DFT results

Ru(C₂H₅)Cl₃(a) → RuCl₃(a) + C₂H₅(a), RuAl(110), Al/Ru termination by rev-vdW-DF2 (remark: further bonds break past the saddle) => breaking Ru-C bond distance at the TS 3.02 Å, transition-state imaginary-mode wavenumber with immobile slab atoms, sign dropped 183 cm⁻¹, net Bader charge of the adsorbate at the transition state -1.49 e, E$_{ZPE}$(TS) − E$_{ZPE}$(IS) -0.11 eV
reaction Ru(CH2CHCHCH2)(PhEt)* → Ru(CH2CHCHCH2)* + PhEt* on Ru(0001) precovered with 7.5 O per nm², 1.59 nm² cell, PhEt: ethylbenzene by rev-vdW-DF2 (remark: the saddle is mainly another motion than the bond's breaking) => breaking Ru-C bond distance at the TS 2.35 Å, transition-state imaginary-mode wavenumber with immobile slab atoms, sign dropped 193 cm⁻¹, net Bader charge of the adsorbate at the transition state 0.22 e, E$_{ZPE}$(TS) − E$_{ZPE}$(IS) -0.04 eV